DFT results

| crystal | symmetry | theory | result |
|---|---|---|---|
| NiRhBO5 | P-1 | r2SCAN+U | electric field gradient V_zz at Ni 9.56 ×10²¹ V/m²; Ni-site field-gradient asymmetry parameter 0.53; absolute value of the nuclear quadrupole coupling constant of nickel 37.4 MHz; Ni NQR frequency ν_NQR (highest line) 19.6 MHz; electric field gradient V_zz at B -0.19 ×10²¹ V/m²; B-site field-gradient asymmetry parameter 0.69 |
| CaAsO3 | #63 | DFT (r2SCAN) | electric field gradient V_zz at Ca 1.47 ×10²¹ V/m²; Ca-site field-gradient asymmetry parameter 0.47; absolute value of the nuclear quadrupole coupling constant of calcium 1.45 MHz; Ca NQR frequency ν_NQR (highest line) 0.303 MHz; electric field gradient V_zz at As 14.2 ×10²¹ V/m²; As-site field-gradient asymmetry parameter 0.97 |
| CsAg(BF4)2 | #148 | DFT (r2SCAN) | electric field gradient V_zz at B 0.073 ×10²¹ V/m²; B-site field-gradient asymmetry parameter 0.00; absolute value of the nuclear quadrupole coupling constant of boron 0.072 MHz; B NQR frequency ν_NQR (highest line) 0.036 MHz |
| DyCdInCl6 | #163 | r2SCAN+rVV10 | electric field gradient V_zz at Cd -0.141 ×10²¹ V/m²; Cd-site field-gradient asymmetry parameter 0.00; electric field gradient V_zz at In -0.24 ×10²¹ V/m²; In-site field-gradient asymmetry parameter 0.00; absolute value of the nuclear quadrupole coupling constant of indium 4.52 MHz; In NQR frequency ν_NQR (highest line) 0.753 MHz |
| Hf2ZrPd | #123 | DFT (r2SCAN) | electric field gradient V_zz at Hf 5.76 ×10²¹ V/m²; Hf-site field-gradient asymmetry parameter 0.00; absolute value of the nuclear quadrupole coupling constant of hafnium 469 MHz; Hf NQR frequency ν_NQR (highest line) 101 MHz; electric field gradient V_zz at Zr 4.52 ×10²¹ V/m²; Zr-site field-gradient asymmetry parameter 0.00 |
| HfGeTe4 | Cmc21 | r2SCAN+rVV10 | electric field gradient V_zz at Hf -8.28 ×10²¹ V/m²; Hf-site field-gradient asymmetry parameter 0.13; absolute value of the nuclear quadrupole coupling constant of hafnium 675 MHz; Hf NQR frequency ν_NQR (highest line) 144 MHz; electric field gradient V_zz at Ge -12.1 ×10²¹ V/m²; Ge-site field-gradient asymmetry parameter 0.27 |
| CsIn2NpBr6 | #146 | r2SCAN+U | electric field gradient V_zz at Cs 3.73 ×10²¹ V/m²; Cs-site field-gradient asymmetry parameter 0.00; absolute value of the nuclear quadrupole coupling constant of cesium 0.309 MHz; Cs NQR frequency ν_NQR (highest line) 0.066 MHz |
| Ca5Ti2N6 | C2/c | DFT (r2SCAN) | electric field gradient V_zz at Ti 6.86 ×10²¹ V/m²; Ti-site field-gradient asymmetry parameter 0.21; absolute value of the nuclear quadrupole coupling constant of titanium 41.0 MHz; Ti NQR frequency ν_NQR (highest line) 8.74 MHz |
| Rh3In2Ga | #65 | DFT (r2SCAN) | electric field gradient V_zz at Ga -1.16 ×10²¹ V/m²; Ga-site field-gradient asymmetry parameter 0.15; absolute value of the nuclear quadrupole coupling constant of gallium 4.79 MHz; Ga NQR frequency ν_NQR (highest line) 2.40 MHz |
| Na2CoU2(C2O4)6·4H2O | #2 | r2SCAN+U | electric field gradient V_zz at Na 1.07 ×10²¹ V/m²; Na-site field-gradient asymmetry parameter 0.71; absolute value of the nuclear quadrupole coupling constant of sodium 2.68 MHz; Na NQR frequency ν_NQR (highest line) 1.45 MHz; electric field gradient V_zz at Co -10.6 ×10²¹ V/m²; Co-site field-gradient asymmetry parameter 0.95 |
| AlSiS3 | P-31m | r2SCAN+rVV10 | electric field gradient V_zz at S 9.57 ×10²¹ V/m²; S-site field-gradient asymmetry parameter 0.33; absolute value of the nuclear quadrupole coupling constant of sulfur 16.1 MHz; S NQR frequency ν_NQR (highest line) 8.17 MHz |
| CdMnIn2Cl6 | #148 | r2SCAN+U+rVV10 | electric field gradient V_zz at In 2.26 ×10²¹ V/m²; In-site field-gradient asymmetry parameter 0.01; absolute value of the nuclear quadrupole coupling constant of indium 42.2 MHz; In NQR frequency ν_NQR (highest line) 7.03 MHz; electric field gradient V_zz at Cl 9.32 ×10²¹ V/m²; Cl-site field-gradient asymmetry parameter 0.09 |
| Y3Cu2Ga | #123 | DFT (r2SCAN) | electric field gradient V_zz at Cu 0.65 ×10²¹ V/m²; Cu-site field-gradient asymmetry parameter 0.00; absolute value of the nuclear quadrupole coupling constant of copper 3.48 MHz; Cu NQR frequency ν_NQR (highest line) 1.74 MHz; electric field gradient V_zz at Ga -3.78 ×10²¹ V/m²; Ga-site field-gradient asymmetry parameter 0.00 |
| FeIn2PuO8 | #65 | r2SCAN+U | electric field gradient V_zz at Fe -11.1 ×10²¹ V/m²; Fe-site field-gradient asymmetry parameter 0.33; electric field gradient V_zz at In 10.3 ×10²¹ V/m²; In-site field-gradient asymmetry parameter 0.43; absolute value of the nuclear quadrupole coupling constant of indium 193 MHz; In NQR frequency ν_NQR (highest line) 31.7 MHz |
| ScRhIrSn | #119 | DFT (r2SCAN) | electric field gradient V_zz at Sn 0.93 ×10²¹ V/m²; Sn-site field-gradient asymmetry parameter 0.00 |
| CsLa2CuTeSe3 | #63 | r2SCAN+rVV10 | electric field gradient V_zz at Cs 3.65 ×10²¹ V/m²; Cs-site field-gradient asymmetry parameter 0.57; absolute value of the nuclear quadrupole coupling constant of cesium 0.302 MHz; Cs NQR frequency ν_NQR (highest line) 0.063 MHz; electric field gradient V_zz at La 2.36 ×10²¹ V/m²; La-site field-gradient asymmetry parameter 0.74 |
| La3Mg4Ge4 | Immm | DFT (r2SCAN) | electric field gradient V_zz at Mg -0.80 ×10²¹ V/m²; Mg-site field-gradient asymmetry parameter 0.18; absolute value of the nuclear quadrupole coupling constant of magnesium 3.83 MHz; Mg NQR frequency ν_NQR (highest line) 1.14 MHz |
| BaZn2Sn2O7 | #139 | DFT (r2SCAN) | electric field gradient V_zz at Ba -4.77 ×10²¹ V/m²; Ba-site field-gradient asymmetry parameter 0.00; absolute value of the nuclear quadrupole coupling constant of barium 27.2 MHz; Ba NQR frequency ν_NQR (highest line) 13.6 MHz; electric field gradient V_zz at Zn 2.08 ×10²¹ V/m²; Zn-site field-gradient asymmetry parameter 0.00 |
| Ag4Zn4Al | #139 | DFT (r2SCAN) | electric field gradient V_zz at Al -0.33 ×10²¹ V/m²; Al-site field-gradient asymmetry parameter 0.00; absolute value of the nuclear quadrupole coupling constant of aluminum 1.17 MHz; Al NQR frequency ν_NQR (highest line) 0.352 MHz |
| LaY2MgC | #123 | DFT (r2SCAN) | electric field gradient V_zz at La -31.9 ×10²¹ V/m²; La-site field-gradient asymmetry parameter 0.00; absolute value of the nuclear quadrupole coupling constant of lanthanum 159 MHz; La NQR frequency ν_NQR (highest line) 34.1 MHz; electric field gradient V_zz at Y -23.1 ×10²¹ V/m²; Y-site field-gradient asymmetry parameter 0.07 |
| GaSnI2Cl | #63 | r2SCAN+rVV10 | electric field gradient V_zz at Ga -1.14 ×10²¹ V/m²; Ga-site field-gradient asymmetry parameter 0.21; absolute value of the nuclear quadrupole coupling constant of gallium 4.71 MHz; Ga NQR frequency ν_NQR (highest line) 2.37 MHz; electric field gradient V_zz at Sn 9.69 ×10²¹ V/m²; Sn-site field-gradient asymmetry parameter 0.07 |
| La5Cu2Zn | #140 | DFT (r2SCAN) | electric field gradient V_zz at Cu -3.73 ×10²¹ V/m²; Cu-site field-gradient asymmetry parameter 0.36; absolute value of the nuclear quadrupole coupling constant of copper 19.9 MHz; Cu NQR frequency ν_NQR (highest line) 10.1 MHz; electric field gradient V_zz at Zn 2.76 ×10²¹ V/m²; Zn-site field-gradient asymmetry parameter 0.00 |
| ZrRh2Zn | #123 | DFT (r2SCAN) | electric field gradient V_zz at Zn -0.82 ×10²¹ V/m²; Zn-site field-gradient asymmetry parameter 0.00; absolute value of the nuclear quadrupole coupling constant of zinc 2.41 MHz; Zn NQR frequency ν_NQR (highest line) 0.724 MHz |
| ZrBr3 | #193 | r2SCAN+rVV10 | electric field gradient V_zz at Zr -12.5 ×10²¹ V/m²; Zr-site field-gradient asymmetry parameter 0.00; absolute value of the nuclear quadrupole coupling constant of zirconium 53.2 MHz; Zr NQR frequency ν_NQR (highest line) 16.0 MHz; electric field gradient V_zz at Br -10.1 ×10²¹ V/m²; Br-site field-gradient asymmetry parameter 0.75 |